Simulation summary

- one chromium atom on an unsupported 1T-phase ZrS$_{2}$ monolayer with one sulfur vacancy on the upper side, saddle-point geometry for through-sheet diffusion: r2SCAN+rVV10 E$_{def}$ of the sheet 3.21 eV
- one Mo atom on suspended single-layer 1T-TiS$_{2}$ with a closest-spaced pair of V_S, one per face, saddle-point geometry for through-sheet diffusion: r2SCAN+rVV10 E$_{def}$ of the sheet 0.93 eV